Simulation summary

According to HSE06, trigonal Mg3Y3PtCuAl (P3) has a density of states within about 0.4 eV of the Fermi level of 0.583 states/eV per atom. At the r2SCAN+D3(BJ)-ATM+SOC level, neutral phosphorus on the antimony site (P(Sb)) in tetragonal InGa3P2Sb2 (P-4m2) (32-atom simulation cell, with respect to the elemental phases) (remark: doubtful: it includes the strain energy of another functional's geometry) shows a formation energy of -0.37 eV.